Relaxed structures from a DFT study of the reaction O-H* + O-Al(OMe)2* → (O)2Al(OMe)* + MeOH (later ligand exchange; following O-H* + Al(OMe)3 → O-Al(OMe)2* + MeOH; the grafted Al is bonded to one O and two OH of the surface) on hydroxylated α-Al2O3(0001), with 15.3 bridging OH per nm²

They can include metastable forms, forms that only their symmetry keeps from distorting, and reference structures, such as a clean host or a free molecule. Many lattices were held, and may come from another functional. Learned potentials proposed many of the starting structures, and made any amorphous part.

A slab (50 Al, 2 C, 26 H and 86 O atoms), relaxed in r2SCAN+rVV10 with the first 35 atoms held:
164
Lattice="12.5758 0 0 -6.2879 10.891 0 0 0 22.5" pbc="T T F"
Al 0.001 0 6
Al 8.085 1.556 6
Al 3.594 3.112 6
Al -0.897 4.668 6
Al 7.187 6.224 6
Al 2.696 7.78 6
Al -1.796 9.335 6
O 11.002 0.59 6.137
O 1.299 1.069 6.137
O 3.871 1.453 6.137
O 6.511 2.146 6.137
O 9.383 2.625 6.137
O -0.621 3.009 6.137
O 2.019 3.702 6.137
O 4.892 4.181 6.137
O 7.464 4.565 6.137
O -2.472 5.258 6.137
O 0.401 5.737 6.137
O 2.972 6.121 6.137
O 5.612 6.814 6.137
O -4.091 7.293 6.137
O -1.519 7.677 6.137
O 1.121 8.369 6.137
O 3.994 8.848 6.137
O 6.565 9.233 6.137
O -3.37 9.925 6.137
O -0.498 10.404 6.137
O 2.074 10.788 6.137
Al 5.39 1.038 7.002
Al 0.899 2.594 7.002
Al 8.984 4.149 7.002
Al 4.492 5.705 7.002
Al 0.001 7.261 7.002
Al -4.49 8.817 7.002
Al 3.594 10.373 7.002
Al 2.695 0.52 7.278
Al 10.781 2.076 7.28
Al 6.288 3.63 7.278
Al 1.797 5.186 7.279
Al -2.692 6.742 7.28
Al 5.39 8.3 7.278
Al 0.898 9.854 7.277
O 4.277 0.063 8.277
O 6.789 0.556 8.272
O 9.6 0.933 8.277
O -0.216 1.624 8.279
O 2.296 2.115 8.273
O 5.106 2.487 8.273
O 7.866 3.182 8.285
O 10.379 3.672 8.278
O 0.614 4.044 8.277
O 3.377 4.736 8.275
O 5.891 5.232 8.277
O 8.695 5.598 8.284
O -1.114 6.288 8.281
O 1.397 6.78 8.273
O 4.211 7.157 8.279
O 6.968 7.847 8.283
O -3.094 8.337 8.277
O -0.282 8.709 8.274
O 2.483 9.402 8.278
O 4.992 9.896 8.278
O -4.773 10.267 8.276
Al 0.004 0.005 9.15
Al 8.087 1.549 9.148
Al 7.183 6.227 9.147
Al 2.692 7.777 9.139
Al 3.592 3.109 9.15
Al -0.894 4.666 9.156
Al -1.79 9.329 9.151
Al 5.379 1.027 9.601
Al 0.899 2.6 9.612
Al 8.979 4.153 9.611
Al 4.479 5.709 9.603
Al 0.001 7.255 9.611
Al -4.486 8.825 9.604
Al 3.594 10.374 9.61
O 6.698 2.017 10.445
O 4.714 4.083 10.438
O 1.309 8.264 10.448
O 8.366 0.123 10.461
O 11.186 0.479 10.468
O 1.111 0.966 10.463
O 3.869 1.679 10.451
O 9.192 2.523 10.464
O -0.624 3.235 10.463
O 2.206 3.592 10.459
O 7.438 4.797 10.486
O -2.292 5.148 10.466
O 0.219 5.63 10.473
O 2.965 6.351 10.454
O 5.787 6.699 10.487
O 8.299 7.187 10.458
O -1.518 7.901 10.458
O 3.816 8.738 10.469
O 6.568 9.463 10.454
O -3.182 9.815 10.464
O -0.68 10.295 10.459
Al 6.269 3.583 11.323
Al 2.701 0.523 11.389
Al 10.78 2.079 11.39
Al 1.816 5.176 11.433
Al -2.684 6.746 11.386
Al 5.407 8.314 11.366
Al 0.908 9.854 11.387
Al 12.554 0.028 11.721
Al 8.061 1.586 11.722
Al 3.564 3.143 11.723
Al -0.915 4.692 11.723
Al 7.182 6.271 11.714
Al 2.663 7.783 11.687
Al -1.811 9.362 11.721
O 5.127 2.707 12.54
O 6.941 0.448 12.593
O 9.597 1.113 12.568
O -0.43 1.542 12.628
O 2.449 1.99 12.601
O 7.64 3.146 12.585
O -2.055 3.563 12.598
H 8.413 3.739 12.592
O 0.609 4.211 12.583
O 3.186 4.663 12.585
O 8.699 5.773 12.566
O -1.324 6.214 12.624
O 1.552 6.681 12.608
H -0.564 6.823 12.645
O 4.235 7.284 12.605
O 6.775 7.792 12.604
O -2.94 8.227 12.599
H 7.521 8.418 12.633
O -0.267 8.883 12.556
O 2.293 9.303 12.609
O 5.137 9.764 12.6
H 3.033 9.935 12.634
O -4.771 10.433 12.564
O -2.215 10.882 12.62
H 4.819 0.617 12.655
H 0.321 2.162 12.662
O 6.024 5.225 12.754
H 2.838 1.738 13.444
H 5.215 3.082 13.449
H -1.682 3.292 13.441
H 6.522 4.722 13.423
H -2.561 7.948 13.437
H 5.538 9.48 13.428
H 7.283 0.196 13.455
H 9.776 1.345 13.48
H 0.794 4.48 13.484
H 8.868 6.016 13.477
H 1.897 6.552 13.506
H 4.16 7.749 13.459
H -0.083 9.098 13.471
H -4.601 10.702 13.468
Al 4.331 5.486 13.603
O 4.947 4.189 14.721
O 3.569 6.557 14.813
H 4.137 2.386 15.33
H 3.061 3.786 15.524
C 4.112 3.462 15.58
C 3.597 6.513 16.215
H 4.432 3.555 16.626
H 2.706 6.012 16.621
H 4.478 5.979 16.593
H 3.617 7.532 16.623

A slab (50 Al, 2 C, 26 H and 86 O atoms), relaxed in r2SCAN+rVV10 with the first 35 atoms held:
164
Lattice="12.5758 0 0 -6.2879 10.891 0 0 0 22.5" pbc="T T F"
Al 0.001 0 6
Al 8.085 1.556 6
Al 3.594 3.112 6
Al -0.897 4.668 6
Al 7.187 6.224 6
Al 2.696 7.78 6
Al -1.796 9.335 6
O 11.002 0.59 6.137
O 1.299 1.069 6.137
O 3.871 1.453 6.137
O 6.511 2.146 6.137
O 9.383 2.625 6.137
O -0.621 3.009 6.137
O 2.019 3.702 6.137
O 4.892 4.181 6.137
O 7.464 4.565 6.137
O -2.472 5.258 6.137
O 0.401 5.737 6.137
O 2.972 6.121 6.137
O 5.612 6.814 6.137
O -4.091 7.293 6.137
O -1.519 7.677 6.137
O 1.121 8.369 6.137
O 3.994 8.848 6.137
O 6.565 9.233 6.137
O -3.37 9.925 6.137
O -0.498 10.404 6.137
O 2.074 10.788 6.137
Al 5.39 1.038 7.002
Al 0.899 2.594 7.002
Al 8.984 4.149 7.002
Al 4.492 5.705 7.002
Al 0.001 7.261 7.002
Al -4.49 8.817 7.002
Al 3.594 10.373 7.002
Al 2.695 0.52 7.278
Al 10.781 2.076 7.28
Al 6.287 3.63 7.278
Al 1.796 5.186 7.279
Al -2.693 6.742 7.28
Al 5.39 8.3 7.278
Al 0.897 9.854 7.277
O 4.276 0.062 8.278
O 6.789 0.556 8.272
O 9.599 0.932 8.277
O -0.217 1.624 8.279
O 2.295 2.115 8.273
O 5.106 2.487 8.273
O 7.866 3.182 8.286
O 10.379 3.672 8.279
O 0.614 4.044 8.277
O 3.377 4.736 8.275
O 5.891 5.232 8.277
O 8.696 5.598 8.285
O -1.114 6.288 8.281
O 1.397 6.781 8.273
O 4.211 7.157 8.279
O 6.968 7.847 8.283
O -3.094 8.337 8.277
O -0.282 8.709 8.274
O 2.483 9.402 8.278
O 4.992 9.895 8.279
O -4.773 10.267 8.276
Al 0.004 0.005 9.15
Al 8.087 1.549 9.147
Al 3.591 3.109 9.15
Al 7.184 6.226 9.147
Al 2.692 7.777 9.14
Al -0.894 4.666 9.156
Al -1.791 9.329 9.151
Al 5.379 1.027 9.6
Al 0.899 2.6 9.612
Al 8.979 4.153 9.611
Al 4.478 5.708 9.604
Al 0.001 7.255 9.612
Al -4.486 8.824 9.605
Al 3.594 10.374 9.61
O 6.698 2.017 10.445
O 4.714 4.083 10.437
O 1.309 8.264 10.448
O 8.366 0.122 10.461
O 11.186 0.479 10.468
O 1.111 0.966 10.463
O 3.868 1.678 10.451
O 9.191 2.523 10.465
O -0.624 3.235 10.463
O 2.206 3.592 10.459
O 7.439 4.797 10.486
O -2.292 5.148 10.468
O 0.219 5.63 10.474
O 2.966 6.351 10.455
O 5.786 6.699 10.487
O 8.299 7.187 10.458
O -1.519 7.901 10.459
O 3.816 8.738 10.469
O 6.568 9.463 10.454
O -3.183 9.814 10.465
O -0.68 10.295 10.46
Al 6.269 3.583 11.323
Al 2.701 0.522 11.389
Al 10.779 2.079 11.39
Al 1.816 5.176 11.433
Al -2.684 6.745 11.389
Al 5.407 8.314 11.367
Al 0.908 9.853 11.386
Al 12.554 0.028 11.721
Al 8.061 1.586 11.722
Al 3.565 3.142 11.721
Al -0.915 4.692 11.724
Al 7.181 6.271 11.713
Al 2.663 7.782 11.687
Al -1.81 9.362 11.721
O 5.127 2.705 12.537
O 6.944 0.446 12.595
O 9.597 1.114 12.57
O -0.431 1.542 12.628
O 2.45 1.99 12.601
O 7.639 3.146 12.585
O -2.055 3.563 12.598
H 8.412 3.739 12.594
O 0.609 4.211 12.583
O 3.186 4.661 12.584
O 8.697 5.775 12.57
O -1.324 6.214 12.626
O 1.553 6.68 12.609
H -0.564 6.823 12.646
O 4.235 7.282 12.607
O 6.774 7.792 12.604
O -2.939 8.227 12.601
H 7.521 8.418 12.633
O -0.267 8.883 12.558
O 2.293 9.302 12.61
O 5.136 9.764 12.6
H 3.035 9.933 12.634
O -4.772 10.434 12.565
O -2.215 10.882 12.62
H 4.818 0.618 12.656
H 0.32 2.162 12.658
O 6.023 5.226 12.753
H 2.837 1.742 13.445
H 5.216 3.082 13.445
H -1.68 3.294 13.442
H 6.52 4.722 13.423
H -2.556 7.948 13.437
H 5.538 9.481 13.427
H 7.297 0.19 13.451
H 9.774 1.353 13.48
H 0.795 4.478 13.485
H 8.854 6.03 13.48
H 1.897 6.553 13.507
H 4.158 7.747 13.462
H -0.086 9.107 13.471
H -4.601 10.704 13.468
Al 4.33 5.484 13.602
O 4.949 4.185 14.716
O 3.558 6.55 14.81
H 4.215 2.363 15.356
H 3.05 3.702 15.44
C 4.115 3.443 15.562
C 3.571 6.479 16.213
H 4.372 3.594 16.619
H 2.725 5.893 16.599
H 4.492 6.018 16.592
H 3.494 7.488 16.637

A slab (50 Al, 2 C, 26 H and 86 O atoms), relaxed in r2SCAN+rVV10 with the first 35 atoms held:
164
Lattice="12.5758 0 0 -6.2879 10.891 0 0 0 22.5" pbc="T T F"
Al 0.001 0 6
Al 8.085 1.556 6
Al 3.594 3.112 6
Al -0.897 4.668 6
Al 7.187 6.224 6
Al 2.696 7.78 6
Al -1.796 9.335 6
O 11.002 0.59 6.137
O 1.299 1.069 6.137
O 3.871 1.453 6.137
O 6.511 2.146 6.137
O 9.383 2.625 6.137
O -0.621 3.009 6.137
O 2.019 3.702 6.137
O 4.892 4.181 6.137
O 7.464 4.565 6.137
O -2.472 5.258 6.137
O 0.401 5.737 6.137
O 2.972 6.121 6.137
O 5.612 6.814 6.137
O -4.091 7.293 6.137
O -1.519 7.677 6.137
O 1.121 8.369 6.137
O 3.994 8.848 6.137
O 6.565 9.233 6.137
O -3.37 9.925 6.137
O -0.498 10.404 6.137
O 2.074 10.788 6.137
Al 5.39 1.038 7.002
Al 0.899 2.594 7.002
Al 8.984 4.149 7.002
Al 4.492 5.705 7.002
Al 0.001 7.261 7.002
Al -4.49 8.817 7.002
Al 3.594 10.373 7.002
Al 2.694 0.519 7.28
Al 10.782 2.074 7.28
Al 6.288 3.63 7.276
Al 1.797 5.187 7.279
Al -2.692 6.744 7.279
Al 5.389 8.301 7.279
Al 0.898 9.853 7.277
O 4.275 0.066 8.281
O 6.788 0.558 8.275
O 9.6 0.935 8.279
O -0.215 1.622 8.282
O 2.297 2.113 8.277
O 5.107 2.488 8.279
O 7.868 3.181 8.286
O 10.381 3.672 8.28
O 0.617 4.042 8.277
O 3.381 4.731 8.277
O 5.891 5.227 8.276
O 8.697 5.597 8.281
O -1.114 6.289 8.279
O 1.396 6.784 8.27
O 4.211 7.155 8.277
O 6.968 7.847 8.281
O -3.096 8.338 8.276
O -0.284 8.712 8.274
O 2.481 9.406 8.272
O 4.992 9.897 8.276
O -4.775 10.267 8.281
Al 8.089 1.55 9.147
Al 7.183 6.226 9.136
Al 2.692 7.784 9.144
Al 0 -0.001 9.161
Al 3.591 3.108 9.154
Al -0.89 4.668 9.153
Al -1.795 9.328 9.15
Al 5.379 1.03 9.601
Al 0.898 2.593 9.612
Al 8.988 4.15 9.606
Al 4.479 5.713 9.599
Al 0.009 7.26 9.612
Al -4.499 8.828 9.61
Al 3.596 10.374 9.608
O 6.701 2.022 10.449
O 2.951 6.342 10.435
O 8.312 7.187 10.449
O 1.314 8.275 10.445
O 3.809 8.745 10.449
O 8.364 0.126 10.464
O 11.186 0.481 10.47
O 1.113 0.964 10.47
O 3.873 1.684 10.463
O 9.194 2.523 10.47
O -0.621 3.233 10.465
O 2.208 3.589 10.465
O 4.721 4.083 10.457
O 7.457 4.795 10.48
O -2.289 5.145 10.466
O 0.215 5.625 10.463
O 5.8 6.691 10.477
O -1.516 7.901 10.457
O 6.558 9.455 10.469
O -3.184 9.813 10.466
O -0.685 10.298 10.462
Al 6.292 3.598 11.315
Al 2.699 0.521 11.39
Al 10.787 2.075 11.39
Al 1.809 5.183 11.418
Al -2.675 6.742 11.379
Al 5.367 8.294 11.427
Al 0.898 9.854 11.374
Al 12.553 0.011 11.735
Al 8.068 1.581 11.721
Al 3.557 3.152 11.734
Al -0.912 4.688 11.721
Al 7.209 6.288 11.684
Al 2.713 7.788 11.697
Al -1.813 9.354 11.722
O 5.133 2.71 12.54
O 6.929 0.459 12.595
H 4.846 0.579 12.631
O 9.599 1.116 12.575
O -0.426 1.54 12.63
O 2.458 1.995 12.614
O 7.638 3.137 12.601
O -2.047 3.56 12.604
H 8.412 3.731 12.617
O 0.62 4.218 12.577
O 3.198 4.679 12.586
O 8.701 5.766 12.567
O -1.319 6.214 12.616
O 1.539 6.699 12.553
H -0.569 6.836 12.61
O 4.217 7.349 12.578
O 6.783 7.777 12.607
O -2.935 8.217 12.602
H 7.515 8.418 12.644
O -0.265 8.894 12.561
O 2.299 9.334 12.599
O 5.114 9.786 12.596
H 3.075 9.928 12.621
O -4.762 10.433 12.568
O -2.214 10.878 12.622
H 0.329 2.155 12.655
O 6.036 5.191 12.7
Al 4.365 5.772 13.258
H 2.844 1.705 13.445
H -1.659 3.285 13.44
H 6.524 4.8 13.44
H -2.549 7.942 13.439
H 7.257 0.18 13.454
H 9.782 1.352 13.485
H 5.373 2.781 13.464
H 0.824 4.451 13.484
H 8.867 6.064 13.463
H 1.532 6.728 13.518
H -0.108 9.021 13.501
H 5.359 9.432 13.455
H -4.605 10.673 13.482
H 1.885 8.728 14.093
O 1.493 8.316 14.904
O 4.506 5.594 14.969
H 3.271 4.029 15.574
H 2.565 5.648 15.738
C 3.508 5.08 15.806
H 3.369 8.043 15.78
C 2.408 8.534 15.972
H 2.582 9.606 16.141
H 3.836 5.124 16.852
H 1.973 8.111 16.879

A slab (50 Al, 1 C, 22 H and 85 O atoms), relaxed in r2SCAN+rVV10 with the first 35 atoms held:
158
Lattice="12.5758 0 0 -6.2879 10.891 0 0 0 22.5" pbc="T T F"
Al 0.001 0 6
Al 8.085 1.556 6
Al 3.594 3.112 6
Al -0.897 4.668 6
Al 7.187 6.224 6
Al 2.696 7.78 6
Al -1.796 9.335 6
O 11.002 0.59 6.137
O 1.299 1.069 6.137
O 3.871 1.453 6.137
O 6.511 2.146 6.137
O 9.383 2.625 6.137
O -0.621 3.009 6.137
O 2.019 3.702 6.137
O 4.892 4.181 6.137
O 7.464 4.565 6.137
O -2.472 5.258 6.137
O 0.401 5.737 6.137
O 2.972 6.121 6.137
O 5.612 6.814 6.137
O -4.091 7.293 6.137
O -1.519 7.677 6.137
O 1.121 8.369 6.137
O 3.994 8.848 6.137
O 6.565 9.233 6.137
O -3.37 9.925 6.137
O -0.498 10.404 6.137
O 2.074 10.788 6.137
Al 5.39 1.038 7.002
Al 0.899 2.594 7.002
Al 8.984 4.149 7.002
Al 4.492 5.705 7.002
Al 0.001 7.261 7.002
Al -4.49 8.817 7.002
Al 3.594 10.373 7.002
Al 2.694 0.519 7.279
Al 10.782 2.074 7.28
Al 6.288 3.63 7.275
Al 1.797 5.188 7.28
Al -2.692 6.743 7.279
Al 5.388 8.301 7.28
Al 0.899 9.853 7.278
O 4.275 0.066 8.279
O 6.787 0.558 8.273
O 9.6 0.934 8.276
O -0.214 1.622 8.281
O 2.296 2.113 8.276
O 5.107 2.488 8.278
O 7.868 3.181 8.284
O 10.381 3.673 8.278
O 0.618 4.042 8.277
O 3.381 4.732 8.276
O 5.891 5.227 8.275
O 8.698 5.598 8.28
O -1.114 6.289 8.28
O 1.396 6.784 8.273
O 4.21 7.155 8.279
O 6.968 7.848 8.28
O -3.095 8.339 8.275
O -0.284 8.711 8.274
O 2.48 9.404 8.276
O 4.991 9.896 8.276
O -4.776 10.267 8.281
Al 8.089 1.549 9.144
Al 7.183 6.226 9.134
Al -1.794 9.329 9.147
Al 3.591 3.108 9.152
Al -0.89 4.667 9.153
Al 2.692 7.782 9.157
Al 6.286 10.89 9.16
Al 5.38 1.029 9.6
Al 0.898 2.592 9.611
Al 8.989 4.151 9.604
Al 4.479 5.716 9.599
Al 0.008 7.259 9.61
Al -4.5 8.829 9.61
Al 3.594 10.372 9.611
O 6.7 2.023 10.447
O 2.954 6.343 10.44
O 8.314 7.189 10.449
O 8.362 0.129 10.459
O 11.186 0.481 10.467
O 1.113 0.963 10.469
O 3.872 1.683 10.462
O 9.193 2.525 10.467
O -0.623 3.233 10.461
O 2.211 3.589 10.461
O 4.719 4.084 10.456
O 7.459 4.796 10.474
O -2.288 5.146 10.467
O 0.216 5.626 10.464
O 5.801 6.691 10.478
O -1.515 7.902 10.457
O 1.308 8.263 10.458
O 3.803 8.746 10.456
O 6.556 9.453 10.469
O -3.184 9.814 10.464
O -0.684 10.299 10.46
Al 6.292 3.599 11.307
Al 2.698 0.522 11.389
Al 10.786 2.074 11.388
Al 1.814 5.184 11.403
Al -2.673 6.742 11.379
Al 5.36 8.294 11.43
Al 0.905 9.852 11.379
Al 12.552 0.009 11.734
Al 8.066 1.581 11.717
Al 3.558 3.151 11.733
Al -0.91 4.687 11.722
Al 7.21 6.289 11.679
Al 2.699 7.807 11.732
Al -1.818 9.357 11.714
O 5.134 2.71 12.535
O 6.932 0.463 12.607
H 4.845 0.581 12.628
O 9.597 1.121 12.571
O -0.425 1.54 12.627
O 2.456 1.996 12.612
H 0.33 2.154 12.645
O 7.641 3.14 12.597
O -2.046 3.561 12.602
H 8.419 3.729 12.611
O 0.626 4.209 12.562
O 3.2 4.679 12.593
O 8.7 5.768 12.569
O -1.317 6.212 12.62
O 1.528 6.685 12.579
H -0.559 6.826 12.628
O 4.214 7.346 12.582
O 6.779 7.769 12.614
O -2.935 8.216 12.602
O -0.277 8.892 12.564
O 2.262 9.335 12.613
O 5.116 9.786 12.593
O -4.761 10.432 12.565
O -2.213 10.878 12.622
O 6.041 5.177 12.682
H 7.507 8.413 12.654
H 3.033 9.929 12.651
Al 4.375 5.766 13.251
H 7.339 0.159 13.424
H -1.665 3.282 13.439
H 6.539 4.761 13.403
H -2.524 7.936 13.426
H 9.78 1.35 13.482
H 2.833 1.717 13.451
H 5.373 2.752 13.461
H 0.844 4.389 13.477
H 8.853 6.081 13.462
H 1.724 6.513 13.503
H -0.115 9.159 13.47
H 5.342 9.444 13.462
H -4.603 10.667 13.48
O 4.459 5.632 14.967
H 4.837 7.588 15.583
H 6.203 6.471 15.742
C 5.105 6.545 15.813
H 4.83 6.35 16.857

A slab (50 Al, 1 C, 22 H and 85 O atoms), relaxed in r2SCAN+rVV10 with the first 35 atoms held:
158
Lattice="12.5758 0 0 -6.2879 10.891 0 0 0 22.5" pbc="T T F"
Al 0.001 0 6
Al 8.085 1.556 6
Al 3.594 3.112 6
Al -0.897 4.668 6
Al 7.187 6.224 6
Al 2.696 7.78 6
Al -1.796 9.335 6
O 11.002 0.59 6.137
O 1.299 1.069 6.137
O 3.871 1.453 6.137
O 6.511 2.146 6.137
O 9.383 2.625 6.137
O -0.621 3.009 6.137
O 2.019 3.702 6.137
O 4.892 4.181 6.137
O 7.464 4.565 6.137
O -2.472 5.258 6.137
O 0.401 5.737 6.137
O 2.972 6.121 6.137
O 5.612 6.814 6.137
O -4.091 7.293 6.137
O -1.519 7.677 6.137
O 1.121 8.369 6.137
O 3.994 8.848 6.137
O 6.565 9.233 6.137
O -3.37 9.925 6.137
O -0.498 10.404 6.137
O 2.074 10.788 6.137
Al 5.39 1.038 7.002
Al 0.899 2.594 7.002
Al 8.984 4.149 7.002
Al 4.492 5.705 7.002
Al 0.001 7.261 7.002
Al -4.49 8.817 7.002
Al 3.594 10.373 7.002
Al 2.694 0.519 7.28
Al 10.782 2.074 7.28
Al 6.288 3.63 7.275
Al 1.797 5.188 7.28
Al -2.692 6.744 7.279
Al 5.388 8.301 7.28
Al 0.899 9.853 7.278
O 4.275 0.067 8.279
O 6.787 0.558 8.273
O 9.6 0.934 8.276
O -0.214 1.622 8.281
O 2.297 2.113 8.277
O 5.107 2.488 8.279
O 7.868 3.181 8.284
O 10.381 3.672 8.278
O 0.618 4.042 8.277
O 3.381 4.732 8.277
O 5.891 5.227 8.275
O 8.698 5.598 8.279
O -1.114 6.289 8.279
O 1.396 6.784 8.273
O 4.21 7.155 8.279
O 6.968 7.847 8.28
O -3.095 8.339 8.275
O -0.284 8.712 8.274
O 2.48 9.404 8.277
O 4.991 9.896 8.276
O -4.776 10.267 8.281
Al 8.09 1.549 9.145
Al 7.183 6.226 9.133
Al -1.794 9.33 9.147
Al 3.592 3.108 9.153
Al -0.89 4.667 9.152
Al 2.692 7.782 9.157
Al 6.286 10.889 9.161
Al 5.38 1.03 9.601
Al 0.897 2.592 9.611
Al 8.989 4.15 9.604
Al 4.479 5.716 9.599
Al 0.007 7.26 9.609
Al -4.5 8.829 9.61
Al 3.594 10.371 9.611
O 6.699 2.023 10.449
O 2.953 6.343 10.439
O 8.315 7.189 10.447
O 8.362 0.128 10.459
O 11.186 0.48 10.467
O 1.113 0.964 10.469
O 3.873 1.685 10.464
O 9.194 2.524 10.466
O -0.623 3.233 10.46
O 2.21 3.59 10.462
O 4.72 4.086 10.459
O 7.459 4.796 10.474
O -2.288 5.146 10.466
O 0.215 5.626 10.462
O 5.8 6.69 10.479
O -1.514 7.903 10.458
O 1.307 8.263 10.458
O 3.804 8.744 10.459
O 6.556 9.453 10.469
O -3.184 9.816 10.464
O -0.684 10.3 10.46
Al 6.295 3.599 11.314
Al 2.698 0.524 11.389
Al 10.786 2.073 11.387
Al 1.812 5.185 11.399
Al -2.672 6.743 11.38
Al 5.361 8.292 11.433
Al 0.905 9.851 11.379
Al 12.551 0.007 11.735
Al 8.067 1.579 11.717
Al 3.557 3.155 11.735
Al -0.912 4.687 11.72
Al 7.215 6.289 11.677
Al 2.7 7.805 11.733
Al -1.818 9.359 11.714
O 5.131 2.714 12.544
O 6.932 0.461 12.606
H 4.844 0.586 12.631
O 9.598 1.119 12.57
O -0.425 1.539 12.627
O 2.457 1.999 12.616
H 0.331 2.152 12.645
O 7.643 3.136 12.597
O -2.047 3.56 12.601
H 8.42 3.726 12.612
O 0.625 4.209 12.561
O 3.195 4.688 12.591
O 8.704 5.769 12.567
O -1.315 6.213 12.619
O 1.519 6.688 12.572
H -0.559 6.827 12.624
O 4.21 7.34 12.589
O 6.78 7.769 12.608
O -2.936 8.218 12.6
O -0.279 8.892 12.566
O 2.262 9.332 12.614
O 5.116 9.783 12.594
O -4.76 10.434 12.565
O -2.213 10.881 12.623
O 6.055 5.175 12.683
H 7.508 8.414 12.65
H 3.032 9.927 12.652
Al 4.4 5.757 13.243
H 7.336 0.162 13.426
H 2.846 1.708 13.445
H -1.666 3.281 13.438
H 6.546 4.787 13.424
H -2.535 7.94 13.429
H 9.78 1.35 13.481
H 5.356 2.804 13.471
H 0.835 4.394 13.476
H 8.85 6.077 13.463
H 1.696 6.52 13.5
H -0.12 9.166 13.469
H 5.339 9.44 13.464
H -4.604 10.667 13.481
O 4.614 5.531 14.943
H 2.741 4.908 15.61
C 3.58 5.573 15.883
H 3.174 6.59 16.01
H 3.943 5.246 16.865

A slab (50 Al, 1 C, 22 H and 85 O atoms), relaxed in r2SCAN+rVV10 with the first 35 atoms held:
158
Lattice="12.5758 0 0 -6.2879 10.891 0 0 0 22.5" pbc="T T F"
Al 0.001 0 6
Al 8.085 1.556 6
Al 3.594 3.112 6
Al -0.897 4.668 6
Al 7.187 6.224 6
Al 2.696 7.78 6
Al -1.796 9.335 6
O 11.002 0.59 6.137
O 1.299 1.069 6.137
O 3.871 1.453 6.137
O 6.511 2.146 6.137
O 9.383 2.625 6.137
O -0.621 3.009 6.137
O 2.019 3.702 6.137
O 4.892 4.181 6.137
O 7.464 4.565 6.137
O -2.472 5.258 6.137
O 0.401 5.737 6.137
O 2.972 6.121 6.137
O 5.612 6.814 6.137
O -4.091 7.293 6.137
O -1.519 7.677 6.137
O 1.121 8.369 6.137
O 3.994 8.848 6.137
O 6.565 9.233 6.137
O -3.37 9.925 6.137
O -0.498 10.404 6.137
O 2.074 10.788 6.137
Al 5.39 1.038 7.002
Al 0.899 2.594 7.002
Al 8.984 4.149 7.002
Al 4.492 5.705 7.002
Al 0.001 7.261 7.002
Al -4.49 8.817 7.002
Al 3.594 10.373 7.002
Al 2.697 0.52 7.278
Al 10.779 2.076 7.279
Al 6.289 3.63 7.28
Al 1.796 5.185 7.278
Al -2.694 6.741 7.279
Al 5.392 8.298 7.276
Al 0.897 9.856 7.278
O 4.276 0.066 8.278
O 6.788 0.558 8.276
O 9.597 0.93 8.279
O -0.217 1.623 8.278
O 2.295 2.116 8.276
O 5.105 2.486 8.274
O 7.868 3.179 8.277
O 10.38 3.671 8.276
O 0.614 4.044 8.277
O 3.374 4.737 8.28
O 5.887 5.23 8.276
O 8.699 5.6 8.277
O -1.112 6.289 8.281
O 1.398 6.779 8.279
O 4.205 7.157 8.275
O 6.971 7.846 8.278
O -3.091 8.338 8.277
O -0.281 8.709 8.277
O 2.483 9.401 8.282
O 4.991 9.893 8.281
O -4.771 10.268 8.272
Al 0.007 0.004 9.142
Al 2.694 7.775 9.134
Al 8.081 1.558 9.152
Al 3.595 3.108 9.156
Al -0.898 4.664 9.155
Al 7.189 6.222 9.155
Al -1.79 9.336 9.15
Al 5.386 1.044 9.613
Al 0.895 2.599 9.609
Al 8.977 4.15 9.611
Al 4.486 5.693 9.6
Al -0.008 7.254 9.61
Al -4.478 8.812 9.599
Al 3.588 10.379 9.606
O 4.696 4.061 10.446
O 6.579 9.469 10.441
O 8.36 0.118 10.462
O 11.186 0.474 10.468
O 1.109 0.966 10.461
O 3.863 1.673 10.463
O 6.694 2.036 10.464
O 9.198 2.517 10.458
O -0.626 3.232 10.461
O 2.199 3.589 10.464
O 7.454 4.789 10.456
O -2.287 5.145 10.463
O 0.219 5.628 10.47
O 2.977 6.354 10.479
O 5.776 6.718 10.452
O 8.289 7.183 10.463
O -1.523 7.9 10.462
O 1.303 8.266 10.452
O 3.815 8.739 10.481
O -3.185 9.812 10.462
O -0.687 10.299 10.462
Al 5.438 8.321 11.312
Al 2.694 0.514 11.384
Al 10.776 2.077 11.387
Al 6.277 3.645 11.421
Al 1.805 5.166 11.416
Al -2.703 6.739 11.391
Al 0.89 9.862 11.385
Al 12.552 0.03 11.713
Al 8.06 1.586 11.715
Al 3.555 3.133 11.727
Al -0.925 4.691 11.725
Al 7.157 6.198 11.736
Al 2.639 7.804 11.681
Al -1.824 9.351 11.719
O 6.94 0.44 12.601
H 4.807 0.605 12.646
O 9.602 1.089 12.561
O -0.431 1.536 12.628
O 2.434 1.986 12.604
O 5.098 2.655 12.575
O 7.645 3.085 12.619
O -2.046 3.551 12.607
O 0.611 4.21 12.572
O 3.181 4.661 12.604
O 6.01 5.119 12.574
O 8.71 5.759 12.552
O -1.328 6.214 12.624
O 1.534 6.681 12.588
H -0.576 6.832 12.636
O 6.743 7.751 12.596
O -2.956 8.223 12.6
H 7.514 8.347 12.641
O -0.278 8.883 12.564
O 2.286 9.31 12.622
O 5.158 9.739 12.602
H 3.01 9.962 12.631
O -4.779 10.426 12.56
O -2.227 10.871 12.624
H 0.326 2.149 12.651
H 8.361 3.737 12.694
O 4.182 7.32 12.68
Al 4.496 5.574 13.251
H 7.317 0.18 13.445
H 2.829 1.72 13.44
H -1.65 3.271 13.437
H -2.585 7.93 13.437
H 4.227 7.909 13.445
H 5.645 9.458 13.385
H 9.759 1.367 13.465
H 5.371 2.867 13.471
H 0.816 4.398 13.488
H 8.847 5.933 13.484
H 1.781 6.482 13.495
H -0.128 9.155 13.47
H -4.602 10.692 13.463
O 4.411 5.736 14.964
H 6.418 5.727 15.526
H 5.584 7.276 15.74
C 5.452 6.182 15.792
H 5.237 5.929 16.837
